PET-OMat-S (machine-learned potential) predicts that neutral Mo on the W site (next to 4 Mo and 4 W) in W<sub>3</sub>Mo (Fm-3m, no. 225) (32-atom cell, Mo-rich) has an E<sub>f</sub> of -0.01 eV.